Calculated properties

When the Liᵢ–B_Ge pair in Ge (defect charge 0, lattice constants taken from experiment) is calculated with r2SCAN (remark: such values missed their lab check; one k-point can split like atoms by about 0.3 eV), the ΔE_B(Ge 2p) relative to the perfect crystal (initial state, mean of 3 atoms 2.1 Å from the defect centre) is 0.06 eV, the ΔE_B(Ge 2p) relative to the perfect crystal (initial state, mean of 3 atoms 3.1 Å from the defect centre) is 0.12 eV, the Ge 2p E_B(defective) − E_B(pristine) in the initial-state picture for an atom 3.3 Å from the defect centre is -0.01 eV, the ΔE_B(Ge 2p) relative to the perfect crystal (initial state, mean of 3 atoms 3.7 Å from the defect centre) is 0.08 eV, the Ge 2p E_B(defective) − E_B(pristine) in the initial-state picture for an atom 4.1 Å from the defect centre is -0.01 eV and the ΔE_B(Ge 2p) relative to the perfect crystal (initial state, mean of 3 atoms 4.9 Å from the defect centre) is -0.05 eV.